Calculated properties

According to r²SCAN, Al-substituted polar orthorhombic ZrO₂ with Al on 6.25% of cation sites and 1.56% of the O sites vacant to compensate it (ε_biax = 0%, (001) film, one Zr₃₀Al₂O₆₃ SQS, monodomain, axes: 1 long, 3 along P (P = 0 in fluorite)) (remark: not checked against measurements) has a piezoelectric modulus d33,f of a laterally clamped film along the surface normal of -2.71 pm/V.
At the r²SCAN level, an O atom (bonded to 1 In and 2 Ga; 2.65 Å from the defect) at interstitial H (charge -1; as H on metal; nearest metals Ga at 1.7 Å, Zn at 1.7 Å, Ga at 3.0 Å, In at 3.3 Å and Ga at 3.4 Å) in amorphous InGaZnO4 (remark: such values missed their lab check; a learned potential made the glass; the structure isn't a minimum in HSE06; usually not the lowest form at this charge) shows a ¹⁷O C_Q of 3.60 MHz and a quadrupolar asymmetry parameter ηQ of 0.15.
At the PBEsol + transition-state theory with r2SCAN vibrations level, an adatom of aluminum on the C15 Al₂Lu(100) surface that ends in a plane of lutetium (bulk-terminated, minimum-surface-energy termination) (remark: the same calculation in r2SCAN missed its lab check on pure metals' adatoms; this ideal face wouldn't be stable in equilibrium) shows a log₁₀[D/(cm² s⁻¹)] of the defect itself at 300 °C in the faster of two perpendicular surface directions of -9.1, a log10 δD (surface mass transport, cm³/s, 100 °C, faster of two perpendicular surface axes, stoichiometric crystal) of -24.0, a log10 δD (surface mass transport, cm³/s, 300 °C, faster of two perpendicular surface axes, stoichiometric crystal) of -18.8 and a log10 δD (surface mass transport, cm³/s, 400 °C, faster of two perpendicular surface axes, stoichiometric crystal) of -17.4.
At the PBE0-D3(BJ)//ωB97X-D3(BJ) level, the gas-phase DEA reaction HfF₃Cl + e⁻ → HfF₂Cl⁻ + F (remark: not checked against measurements) shows a thermochemical threshold at 0 K of 5.58 eV.
At the B2GP-PLYP-D3(BJ)//ωB97X-D3(BJ) level, the gas-phase dissociative electron attachment e⁻ + Si(CH2tBu)F3 → SiF3 + CH2tBu⁻ (remark: not checked against measurements) shows a thermochemical threshold at 0 K of 4.12 eV.
At the RPBE//r2SCAN+rVV10 level, the etch step (*NH)2(*O)Si(OH) + HF(g) → (*NH)2SiF(OH) + *OH (HF breaking the Si-O back bond, with a neighbouring group of the surface as the proton's relay) on amorphous Si2N2O with 1.7 NH2, 3.4 OH and 3.4 NH per nm² (at the Si that starts bonded to O at 1.62, O at 1.66, N at 1.70 and N at 1.73 Å, whose 1.66 Å bond breaks, 1.18 nm² cell) (remark: r2SCAN+rVV10 missed its lab check on barriers; a higher saddle may lie on the way; its edge-sharing tetrahedra may be unusually reactive; one patch of a glass that a learned potential made; one site of one small amorphous model; the saddle covers only a later part of the step; the surface is metastable, as it has a lower form) shows a ΔE‡ relative to the adsorbed reactants of 2.27 eV and a TS energy relative to isolated reactants of 2.03 eV.
According to PBE0-D3(BJ) on r2SCAN+rVV10 geometries, the reaction Ti-O + NH3 → Ti-NH2 + H-O of one molecule with one Ti-O bond in glassy TiO₂ (lowest of all such bonds tested) (remark: barely checked against measurements; a learned potential made the glass; probably about 0.2 eV too low, to judge by coupled cluster on molecules; the search is unsure in glasses with a metal; the attacked bond doesn't fully break) has a transition state energy ETS (referenced to the free gas and pristine glass) of 0.43 eV.
At the HSE06-D3(BJ)//r2SCAN+rVV10 level, the ligand transfer F* + AlCl(CH3)2 → Cl* + AlF(CH3)2, which hands Cl to a top Ga atom (originally bonded to 3 F and 2 O; already with 1 Cl in place of as many F) on fluorinated β-Ga2O3(010), with 11.6 F per nm² (1.37 nm² cell) (remark: not checked against measurements; other bonds change too; the ligand ends on another atom; the surface is metastable, as it has a lower form) shows a reaction energy from the separated reactants to the separated products of -0.59 eV and a desorption energy of the product molecule of 1.39 eV.
According to r2SCAN-D4//ωB97X-D3(BJ), gaseous AsH2(NHtBu) (name: (tert-butylamino)arsine) (remark: not checked against measurements; the ion is at best metastable) has an adiabatic ionization energy (AIE) of 7.64 eV.
According to BEEF-vdW on rev-vdW-DF2 geometries, an ordered monolayer of the thiol C11H24OS (R-SH → RS* + ½ H2, R = 11-hydroxyundecyl) on clean Cu(100) single-crystal surface (1-molecule cell, 3.94 molecules/nm²) (remark: not checked against measurements; without the metal adatoms that real thiolates bind) has a ΔE_rxn per molecule (vs uncoated surface + gas, negative if favourable) of -1.77 eV.
According to HSE06-D3(BJ)//r2SCAN+rVV10, the etch step (*Si)(*SiF)2SiF + HF(g) → (*Si)(*SiF)SiF2 + *SiHF (HF breaking the Si-Si chain bond) on F-terminated Si(110) (one F per surface Si atom) (1.25 nm² surface cell) (remark: not checked against measurements) has an initial-state adsorption energy Ead (negative for binding) of -0.18 eV and an energy change on forming the product from the separated reactants of -0.13 eV.
According to DD-PBE0 on HSE06 geometries, a Ga self-interstitial in zinc-blende GaP (F4̄3m) (charge 0, spin 1/2, about Cs symmetry, nucleus: Ga with 3 P at 2.30 to 2.43 Å and 1 Ga at 2.67 Å, part of the defect and with the most spin) (remark: this charge is never the stable one; the state is in doubt) has a Voronoi spin population of the atom of 0.330 electrons.
At the CCSD(T)//ωB97X-D3(BJ) level, the gas-phase dissociative electron attachment e⁻ + GaCl(OiPr) → GaCl⁻ + OiPr (remark: not checked against measurements) shows a thermochemical threshold at 0 K of 1.43 eV.
At the r2SCAN+rVV10 level, a free-standing (111) film of 5 cation layers cut from monoclinic (P21/c) Hf0.5Zr0.5O2 (Hf and Zr in alternate planes, with 3 H2O taken up on each face per 49 Å² cell) (remark: not checked against measurements) shows a surface stress component parallel to the 7.29 Å lattice vector (positive = tensile) of 1.76 N/m, a surface stress f⊥ (perpendicular to the 7.29 Å cell edge, positive for tension) of -0.35 N/m and an absolute in-plane shear surface stress parallel to the 7.29 Å cell edge of 0.64 N/m.
At the r²SCAN level, a N-on-Al antisite in wurtzite AlN (spin magnetic moments of 2 and 1 μB in charge states -2 and -3, respectively, metastable in charge state -3) (remark: such energies were too low in their lab check) shows an E_abs for electron photoemission to the conduction band from q = -3 (vertical) of 2.41 eV and an Eem^vert (h⁺ capture, initial q = -3) of 2.50 eV.
At the ωB97M-V/SMD//B3LYP-D4 level, the intermediate in the aqueous cleavage of the Si-Si bond of Si(SiH3)2(OH)-SiH3 (a cluster model of silicon) by HF (3 further explicit waters, etchant at 1 mol/L, associative path; at this point: adduct) shows a Wiberg bond order between the central Si and the leaving Si of 0.95, an IAO partial charge of the central Si of 0.60 e, an IAO charge on the leaving Si of 0.36 e and a Wiberg index of the Si–F bond just formed of 0.36.